Simulation summary

crystal; symmetry; system; functional; remark; result
TaNbC2; P321; -; DFT (PBEsol); -; near-Fermi-level density of states (DOS, window half-width ≈ 0.4 eV) 0.568 states/eV per atom
WSSe; -; nanosheet, bilayer, parallel stacking, Se over W; vdW-DF; doubtful; ionisation energy 5.93 eV